Computed values

| Crystal | Symmetry | Case | Functional | Result |
|---|---|---|---|---|
| AgInAt4 | I-4 | +1.6% biaxial strain in the (001) plane, other dimensions held | DFT-PBEsol | E_strain 1.022 meV per atom; ⟨σ_∥⟩ (tension positive) 0.230 GPa |
| AgNi2Ga | P4/mmm | - | DFT (r2SCAN) | E_form -0.1 eV/atom |